DFT results

compound; space group; theory; remark; energy of mixing ΔE_mix (reference states: SiP2O7 and SiAs2O7, both in space group P21/c) [meV/atom]
SiAsPO7; P2_1; GGA-PBE; doubtful: it includes the strain energy of another functional's geometry; 5.836